Formula  Space group  Case  Method  Remark  Result
rutile TiO2  P42/mnm  Ir on Ti's site, charge +2, spin 3/2, about D2h symmetry, nucleus: O with 3 Ti at 1.95 to 1.97 Å, 3.54 Å from the atom with the most spin, mean of 4 alike  DD-PBE0 on HSE06 geometries  -  ¹⁷O Fermi contact term -0.78 MHz; ¹⁷O anisotropic HFCC A_aniso (A∥ = A_iso + 2A_aniso) 0.40 MHz; C_Q(¹⁷O) 1.55 MHz; net spin within the atom's Voronoi cell 0.012 electrons
amorphous 10:1:1 indium-gallium-zinc oxide  -  O atom (neighbours In at 2.05 Å (which has 4 O), In at 2.11 Å (5 O), In at 2.23 Å (5 O); 2.37 Å from the defect) at an O vacancy holding one H (charge -1; as H on metal; the missing O was bonded to 4 In; nearest metals In at 1.7 Å, In at 1.9 Å, In at 2.6 Å, In at 2.6 Å and In at 4.0 Å)  r2SCAN  such values missed their lab check; a learned potential made the glass; it may ionize in a larger cell; metals trap two of the electrons, and in HSE06 such forms are almost never as stable as charge +1  ¹⁷O NMR quadrupolar coupling parameter C_Q 5.90 MHz; quadrupolar asymmetry parameter η_Q 0.65
an SnS-type monolayer of SnSiSeTe (Si and Se above, Sn and Te below)  -  uniform polarization reversal at fixed lattice, at the transition state  r2SCAN+rVV10  not checked against measurements  Sn–Se interatomic distance around Sn with 5 nearest neighbours 2.61 angstrom; length of the shortest Sn–Te bond at the 5-coordinated Sn site 3.04 angstrom; longest Sn–Te bond distance at the 5-coordinate Sn site 3.39 angstrom; Si–Te interatomic distance around Si with 4 nearest neighbours 2.60 angstrom; length of the shortest Si–Se bond at the 4-coordinated Si site 2.73 angstrom; longest Si–Se bond distance at the 4-coordinate Si site 3.83 angstrom
zircon-type hafnium silicate  -  Fe_{Hf} defect, net spin 6 μB at charge 0 and 5 μB at charge -1  HSE06  the spin is unsure; from an extrapolated curve; such barriers missed their lab check, and real ones can be far lower  classical hole capture barrier at charge -1 from the configuration coordinate diagram 0.03 eV; non-radiative hole-capture barrier by Marcus theory, starting from charge state -1 0.06 eV